[TASK] ordered PbS0.25Se0.5Te0.25 in Cmmm (remark: doubtful): hole mass (harmonic mean over directions) = 0.145 m_e
[PBEsol] ordered In0.25Ga0.25Al0.5N in R-3m, uniaxial strain ε = -1% along [0001]: lowest optical phonon at the zone centre (negative if imaginary) = 107.9 cm⁻¹, mean lattice thermal conductivity at 300 K = 10.70 W/(m K), lattice thermal conductivity across the c axis at 300 K = 11.79 W/(m K), lattice thermal conductivity along the c axis at 300 K = 8.524 W/(m K), mean lattice thermal conductivity at 300 K with a single isotope of each element = 10.73 W/(m K)
[HSE06] HfNb2 in P-62m: computed band gap = 0.0 eV
[r2SCAN] Mg6Zr2NbPb3 in C2/m: mean distance from the Zr site to its 12 nearest neighbours = 3.128 Å
[r2SCAN] Mg2CuGaSe4 in I-42m: formation energy = -1.0 eV/atom
[PET-MAD-S 1.6 (machine-learned potential)] ScGaAl2N4 in P-42m (remark: without LO-TO splitting): highest zone-center phonon frequency = 727 cm-1
[LDA] Ga2AlP2As in Imm2: hole mass (harmonic mean over directions) = 0.234 m_e
[PET-MAD-S 1.6 (machine-learned potential)] ordered Rb0.8Cs0.2H in R-3m: shear modulus (Hill average) = 9.14 GPa, Young's modulus (Hill average) = 21.78 GPa, elastic constant C11 = 23.10 GPa, elastic constant C12 = 4.55 GPa, elastic constant C13 = 7.56 GPa, elastic constant C33 = 20.35 GPa
[PBEsol] ordered Zr0.25Ti0.75Ag in P4mm: bulk modulus = 129 GPa
[r2SCAN] VCu2 in Cmcm (remark: without LO-TO splitting): highest zone-center phonon frequency = 286 cm-1
[rVV10] HfReSe2Te2 in P-6m2: bulk modulus = 39 GPa
[HSE06] CuAgZnGeS4 in I-4: lowest optical phonon at the zone centre (negative if imaginary) = 61.36 cm⁻¹
[HSE06] Pt8NiPd in P4/m, under biaxial strain of -0.8% in the (001) plane (remark: doubtful): energy relative to the unstrained cell = 1.776 meV/atom, mean in-plane stress, positive in tension = -2.402 GPa
[HSE06] eta-AuSn4 in Ccce, uniaxial strain ε = -3% along [100]: computed band gap = 0.0 eV
[HSE06] Sr2AuIn3 in Cm: formation energy = -0.6 eV/atom
[PET-OMAD-S (machine-learned potential)] ordered In0.2Ga0.6Al0.2As in R3m: volume = 24 Å³/atom
[PBEsol+U] SrVF6 in R-3m: net magnetic moment = 0.1 μB/atom
[SevenNet-l3i5 (machine-learned potential)] TaIrRhZn in I-4m2: shear modulus (Hill average) = 62.97 GPa, Young's modulus (Hill average) = 173.1 GPa, elastic constant C11 = 291.9 GPa, elastic constant C12 = 170.4 GPa, elastic constant C13 = 213.5 GPa, elastic constant C33 = 296.5 GPa
[PBEsol] Sc3Zr3Ru3CuPt2 in Imm2: mean distance from Cu to its 8 nearest neighbours = 2.775 Å
[PBEsol] Ga2STe2 in Imm2, at 2 GPa: computed smallest direct gap = 1.247 eV
[PBEsol] Pt3Ag in P-6m2: formation energy = 0.0 eV/atom
[HSE06] Zr2Ru in P-3m1: lowest optical phonon at the zone centre (negative if imaginary) = 91.83 cm⁻¹
[PET-OMAD-S (machine-learned potential)] Sc3Sb2Se in Immm: bulk modulus = 78 GPa
[rev-vdW-DF2] LaY2Ga in P4/mmm: volume = 29 Å³/atom